{"compound": "interstitial O near the interface of Hf0.5Zr0.5O2/SiO2 on Si(001)", "system": "0.1 Å into the Si from interface 4, the lower (001) face of Si against SiO2, bonded to 2 Si at charge 0, bonded to 2 Si at charge -2", "method": "HISS", "remark": "one site in one model; shallow levels aren't counted; the defect moves or rebonds away from this site", "stable charge state throughout the Si band gap [e]": 0.00}
{"compound": "hydroxylated α-quartz SiO2(10-10) with 7.6 vicinal Si–OH per nm²", "system": "band of the bend of OH bonded to Si (mixed with the Si-O stretch of OH bonded to Si; the higher in wavenumber of 2 such; one mode per cell) at the reacting site after the step O-H* + HfCl4 → O-HfCl3* + HCl, cell area 1.3 nm²", "method": "r2SCAN+rVV10", "remark": "the product may have lower forms", "contribution of the assigned motion to the band [%]": 69}
{"compound": "reaction Ni(tmeda)Cl* + AlH(CH3)2Cl* → NiH(tmeda)Cl* + Al(CH3)2Cl* on Al-terminated Ni2Al3(10-11)", "system": "tmeda: tetramethylethylenediamine", "method": "r2SCAN+rVV10//rev-vdW-DF2", "remark": "the same calculation in rev-vdW-DF2 missed its lab check; the barrier may be far too high, as the path may not begin at the reactant's lowest pose", "E_act vs. separately adsorbed reactants [eV]": 0.94}
{"compound": "single Y impurity in organosilicate low-k glass (SiCOH) with one methyl group for each three Si", "system": "charge state +2, EF at midgap, averaged over the lowest-energy site of each cell", "method": "PBEsol on r2SCAN geometries", "remark": "not checked against measurements; the glass is a bond-switching model", "solution energy referenced to bulk Y [eV]": 0.71, "solution energy referenced to the isolated Y atom [eV]": -3.90}
{"compound": "diamond cubic Si", "space_group": "Fd-3m", "system": "Ag on Si's site, charge +1, spin 1, about Cs symmetry, nucleus: Ag with 4 Si at 2.47 to 2.54 Å, part of the defect, 2.49 Å from the atom with the most spin", "method": "HSE06", "remark": "transition-metal guests' couplings missed their lab check; the ground state is unsure; the orbital term is left out, and may be large", "b(¹⁰⁷Ag) (A∥ = a + 2b) [MHz]": 9.15}
{"compound": "(010)-oriented monoclinic ZrO2 between two (001)-oriented TiN electrodes with O added at an areal density of 5.5 nm⁻²", "system": "O atom (bonded to 1 Ti at 1.92 Å and 2 Zr at 2.02 to 2.27 Å; 2.8 Å from the defect's centre; 2.1 Å into the monoclinic ZrO2(010) from the electrode's outer plane) at C on N's site (in the electrode's outer plane) in a stack", "method": "r2SCAN ΔSCF", "remark": "atoms' shifts narrowly missed their lab check; one small model of the interface; the shift's zero is unsure by a few tenths of an eV", "O 1s CLS vs. the average BE 3–5.5 Å from the metal in defect-free m-ZrO2(010) [eV]": -0.60}
{"compound": "C2H5 adsorbed on Al/Cu-terminated η2-CuAl(001) (axes b < c < a)", "method": "optB88-vdW//rev-vdW-DF2", "remark": "the same calculation in rev-vdW-DF2 missed its lab check", "E_form using CH4 gas and H2 gas as references [eV]": 0.54}
{"compound": "a-InGaZnO (In:Ga:Zn = 10:1:1)", "system": "Zn atom (bonded to 4 O; 3.42 Å from the defect) at interstitial H (charge -1; as a hydroxyl; nearest metals Ga at 2.4 Å, In at 2.6 Å, In at 2.7 Å, In at 2.7 Å and In at 3.2 Å)", "method": "LAK on r2SCAN geometries", "remark": "such values missed their lab check; a learned potential made the glass; metals trap two of the electrons, and in HSE06 such forms are almost never as stable as charge +1; includes a lasting rearrangement of the glass", "C_Q(⁶⁷Zn) [MHz]": 40.1}
{"compound": "reaction Cu(P(CH3)3)(acac)* + H* → Cu(P(CH3)3)* + Hacac* on Al/Cu-terminated θ-CuAl2(101)", "system": "Hacac: acetylacetone (enol), acac: acetylacetonate", "method": "optB88-vdW//rev-vdW-DF2", "remark": "this method puts whole depositions too far uphill", "ΔE_rxn (species adsorbed separately) [eV]": -0.08}
{"compound": "oxygen vacancy near the HfO2/Si(001) interface", "system": "2.7 Å into the amorphous HfO2 from interface 1, the upper (001) face of silicon against HfO2", "method": "HISS", "remark": "one site in one model; one charge is only metastable; a nearby site is lower; a lower state of another sort isn't counted; a lower structure may be missing; the same calculation in HSE06 missed its lab check", "trap energy ET − EV for the +2/+1 transition, referenced to the Si valence band [eV]": 1.84, "trap energy ET − EV for the +2/0 transition, referenced to the Si valence band [eV]": 1.69}
{"compound": "clean Ru(0001)", "system": "ordered monolayer of the carboxylic acid C12H22O2 (R-COOH → RCOO* + ½ H2, R = undec-10-enyl), molecular coverage 5.29 nm⁻², 1 per periodic cell", "method": "BEEF-vdW on rev-vdW-DF2 geometries", "remark": "this kind of calculation missed its lab check; such changes were mostly too negative", "work function shift relative to the uncoated surface [eV]": -1.32}
{"compound": "a-InGaZnO (In:Ga:Zn = 2:1:2)", "system": "O atom (bonded to 1 In, 1 Ga and 1 Zn; 2.99 Å from the defect) at two interstitial H from a split H2 (charge 0; as one H on metal and a hydroxyl; the metals nearest to either H are Zn at 1.6 Å, In at 2.7 Å, In at 2.8 Å, Zn at 2.8 Å and In at 3.1 Å)", "method": "r²SCAN", "remark": "not checked against measurements; a learned potential made the glass; with the core hole its sign may differ", "O 1s BE shift (initial state only) vs. mean O BE of the defect-free film [eV]": -0.34, "initial-state O 1s core-level shift (CLS) from the same atom's binding energy in the pristine structure [eV]": 0.20}
{"compound": "GaSb", "space_group": "F-43m", "system": "in shear on (001) along [100], other stresses relaxed", "method": "r²SCAN", "energy increase ΔE relative to the unsheared crystal at 21% shear strain [meV/atom]": 156.7, "energy increase ΔE relative to the unsheared crystal at 24.5% shear strain [meV/atom]": 203.6, "energy increase ΔE relative to the unsheared crystal at 28% shear strain [meV/atom]": 251.0, "energy increase ΔE relative to the unsheared crystal at 31.5% shear strain [meV/atom]": 292.9}
{"compound": "β-Si3N4(0001) with 6.0 OH and 6.0 NH per nm²", "system": "etch step (*N)2(*NH)Si(OH) + HF(g) + HF(g) → (*N)(*NH)SiF(OH) + *NH + HF(g) (HF breaking the Si-N back bond (to *N), with a second HF as the proton's relay), 1.50 nm² cell", "method": "HSE06-D3(BJ)//r2SCAN+rVV10 with a CCSD(T) cluster correction", "remark": "not checked against measurements; a better way to the gas may need less; the surface is metastable, as it has a lower form", "energy required to desorb the volatile reaction product [eV]": 0.49}
{"compound": "sinoite (Si2N2O)", "system": "cobalt at the silicon position (CoSi), charge -1, spin 2, about C1 symmetry, nucleus: Si with 1 O at 1.59 Å and 3 N at 1.73 to 1.74 Å, 3.16 Å from the atom with the most spin", "method": "PBEsol on HSE06 geometries", "remark": "the isotropic part lacks core polarization", "isotropic hyperfine constant a(²⁹Si) [MHz]": -7.72, "²⁹Si dipolar hyperfine coupling T (A∥ = a_iso + 2T) [MHz]": -0.94}
{"compound": "fluorite CaF2", "system": "gallium interstitial defect (Ga(i)), in the most stable geometry along its diffusion pathway", "method": "r²SCAN", "remark": "a rival form or path lies close; not checked against measurements", "relaxation volume in charge state +1 with the Fermi level at the valence band maximum [Å³]": 20.5, "relaxation volume ΔV_rel of the +1 charge state, Fermi energy at the conduction band edge [Å³]": 31.3}
{"compound": "H adatom on Mg(0001)", "method": "PBEsol", "remark": "the same calculation in r2SCAN+rVV10 missed its lab check on barriers", "activation energy for adatom hopping along the easiest direction [eV]": 0.181}
{"compound": "Ti(N(CH3)2)4 adsorbed on Si-terminated C54-TiSi2(111) precovered with 13.2 H per nm²", "system": "surface cell area 1.82 nm²", "method": "optB88-vdW//rev-vdW-DF2", "remark": "the same calculation in rev-vdW-DF2 missed its lab check on clean surfaces; the surface itself rearranges; the layer rearranges into a lower form than its reference; the layer has a lower arrangement that the search missed; the search may have missed a lower arrangement of the layer; may include a further rebuilding of the surface; the clean surface was searched harder than the layer", "ΔE_ads relative to the clean surface (positive = weaker adsorption) [eV]": 0.14}
{"compound": "gas-phase protolysis MoH2Cp2 + CH3CH2OH → MoH(CH3CH2O)Cp2 + H2", "method": "ωB97X-D3(BJ)", "entropy of activation at 298 K and 1 bar (singlet pathway, from separated reactants) [J/(mol K)]": -154.3, "ZPE contribution to ΔH‡ relative to the separated reactants on the singlet surface [kJ/mol]": -14.0}
{"compound": "amorphous In-Ga-Zn oxide (In:Ga:Zn = 5:1:6)", "system": "In atom (bonded to 4 O and 1 H; to 5 O without the defect; 2.00 Å from the defect) at an O vacancy holding one H (charge +1; as H on metal; the missing O was bonded to 3 In and 1 Zn; nearest metals Zn at 2.0 Å, In at 2.3 Å, In at 2.4 Å, In at 2.8 Å and In at 2.8 Å)", "method": "r²SCAN", "remark": "such values missed their lab check, which had only other elements; a learned potential made the glass; the sign means little, as η is near 1", "¹¹⁵In NMR quadrupolar coupling parameter C_Q [MHz]": 146, "EFG tensor asymmetry": 0.97}
{"compound": "cyclo[C(O)CCH2CHCHCCHCH](ads) on Rh(100)", "method": "rev-vdW-DF2", "remark": "this method missed its lab check", "E_form (ref. H2O(g), CH4(g), H2(g)) [eV]": 7.67}
{"compound": "H-precovered AlN(0001), reaction site excepted", "system": "reaction GaCl(g) + NH2* → NH(GaHCl)* (insertion in a surface bond) at a surface Al atom, H on 3 of every 4 surface atoms, including a neighbouring Al, 1.00 nm² slab cell", "method": "rev-vdW-DF2//r2SCAN+rVV10", "remark": "not checked against measurements; the surface rearranged as it relaxed", "binding energy before reaction (negative if bound) [eV]": -2.06}
{"compound": "Ga-Zn-O in the amorphous phase (Ga:Zn at. ratio 5:1)", "system": "Ga atom (bonded to 4 O; 2.86 Å from the defect) at interstitial H (charge -1; as H on metal; nearest metals Ga at 1.5 Å, Ga at 2.5 Å, Ga at 2.8 Å, Ga at 2.9 Å and Ga at 2.9 Å)", "method": "r²SCAN", "remark": "not checked against measurements; a learned potential made the glass; usually not the lowest form at this charge; includes a lasting rearrangement of the glass; without the cell's charged background, about 0.2 eV higher per unit of positive charge; with the core hole its sign may differ", "Ga 1s BE shift (initial state only) vs. mean Ga BE of the defect-free film [eV]": 0.15, "initial-state Ga 1s core-level shift (CLS) from the same atom's binding energy in the pristine structure [eV]": -0.11}
{"compound": "glassy GeO2", "system": "reaction Ge-O + CH3OH → Ge-OCH3 + H-O of one molecule with one Ge-O bond, single 1.75 Å bond picked for low TS energy, attacked Ge 4-fold coordinated by O, leaving O 2-fold coordinated by Ge, bond angle at that O 113°", "method": "transition-state theory on r2SCAN+rVV10", "remark": "not checked against measurements; a learned potential made the glass; may be several orders of magnitude too high; the attacked bond doesn't fully break; no tunnelling or back reaction", "log₁₀ k (k in s⁻¹, from the reactant complex, 25 °C)": 5.7, "reaction rate per bond at 25 °C in equilibrium with a gas reservoir at 1 bar (log10 of the value in s⁻¹)": 5.7}
{"compound": "thermal atomic layer deposition of CoSi2 from CoH(PF3)4 followed by SiH2Cl2 on the mixed Co/Si-terminated CoSi2(110) surface", "system": "doses: 10 Pa for 2 s then 100 Pa for 10 s, with 5 s purges", "method": "a mean-field microkinetic model on r2SCAN+rVV10//rev-vdW-DF2 (worse than guessing on published processes)", "remark": "this model missed its lab check; growth from the precursor alone may be false; some by-products' volatility is assumed; saturation is unsure, as dense layers rebuild the surface; no growth of CoSi2; that may be false, as this functional puts deposition too far uphill", "net per-cycle Co growth at 400 °C [atoms/nm²]": 0.00, "net per-cycle Si growth at 400 °C [atoms/nm²]": 0.0063}
{"compound": "baddeleyite-type HfO2", "system": "copper interstitial defect paired with magnesium at the hafnium position (Cu(i)–Mg(Hf)), net charge +1 e", "method": "r²SCAN", "Q_Hf (Bader, single atom at r = 4.3 Å from the defect centre) [e]": 2.67, "Q_O (Bader, single atom at r = 5.4 Å from the defect centre) [e]": -1.35, "Q_O (Bader, single atom at r = 5.7 Å from the defect centre) [e]": -1.34}
{"compound": "VSi2", "space_group": "P6222", "system": "P migration by the interstitial mechanism, on the way P takes a site of Si and pushes that atom out, in the fastest direction, along [001], under 1 bar each of PH3 and H2, as if the solution stayed dilute and no compound formed", "method": "r2SCAN + harmonic transition-state theory", "remark": "not checked against measurements; one saddle of the network is mostly a move of host atoms, with an assumed prefactor; a lower path may have been missed", "base-10 logarithm of the permeability in atoms per meter per second at 100 °C": -50.6, "base-10 logarithm of the permeability in atoms per meter per second at 400 °C": -17.8, "base-10 logarithm of the permeability in atoms per meter per second at 800 °C": -2.5}
{"compound": "α-PdCl2 (110)", "system": "reaction Pd* + 2 Cl* + H2O(g) → Pd vacancy + PdCl(OH)(g) + HCl(g) at a top Pd atom (originally bonded to 4 Cl), 1.55 nm² surface cell", "method": "rev-vdW-DF2//r2SCAN+rVV10", "remark": "r2SCAN+rVV10 missed its lab check on which materials etch; another spin state is close in energy", "total reaction energy per atom removed [eV]": 5.41}
{"compound": "1T-HfS2", "space_group": "P-3m1", "system": "Si on S's site", "method": "r2SCAN+rVV10 with HSE06 band edges", "remark": "a charge may not be stable", "E(0/−1) - E_VBM [eV]": 1.43, "E_CBM - E(0/−1) [eV]": 0.43, "E(−1/−2) - E_VBM [eV]": 1.60, "E_CBM - E(−1/−2) [eV]": 0.25}
{"compound": "a free-standing (001) film of 6 cation layers cut from monoclinic (P21/c) Hf0.5Zr0.5O2", "system": "Hf and Zr in alternate planes, 2×1 cell, bare, doped with 2 Gd for Hf and 1 O vacancy per 53 Å² cell, dopants in the outermost cation layer at the face with the lower vacuum level before doping", "method": "one-shot HSE06 on r2SCAN+rVV10 orbitals and geometries", "remark": "the same calculation in r2SCAN+rVV10 missed its lab check", "segregation energy referenced to dopants in the middle of the film (negative when segregation is favored) [eV per Gd]": -0.736}
{"compound": "intermediate in the aqueous oxidation of the Si-C bond of Si(OH)F2-CH3 (a cluster model of a low-k organosilicate) by H2O2", "system": "3 further explicit waters, etchant at 1 mol/L, multistep oxidation; at this point: adduct", "method": "B3LYP-D4/C-PCM", "silicon–carbon separation along the bond to the leaving group [Å]": 1.866}
{"compound": "WC", "space_group": "P-6m2", "system": "free-standing 0.71 nm thick (0001) film, 5 atomic layers, both faces W-terminated, with 6.8 H atoms/nm² adsorbed in an ordered layer on the top face, 300 K, current along [11-20]", "method": "RPBE on rescaled r2SCAN geometries", "remark": "not checked against measurements", "ballistic conductance per unit width [G₀/nm]": 5.98, "specific ballistic conductance Gb/A [×10¹⁵ S/m²]": 0.649, "bulk-normalized ballistic conductance per area": 2.36, "relative conductivity σ/σ_bulk (constant-τ approximation, same τ for both)": 1.81, "ballistic conductance relative to the clean film along the same crystal direction": 1.15}